Calculated properties

Crystal, System, Theory, Remark, "Passivation reaction energy referenced to N₂ molecules, with the Fermi level at mid-gap of amorphous InGaZnO₄ (negative = exothermic) [eV]"
an O vacancy with added N near the interface of amorphous SiO2 on amorphous InGaZnO4, 0.3 Å into the amorphous SiO2 from interface 1, r2SCAN, one site in one model; a nearby site is lower; a lower state of another sort isn't counted; the passivant doesn't stay bonded at the defect; includes a wider rearrangement of the stack; an unsure charge correction; its depth differs with its charge; not checked against measurements, 1.02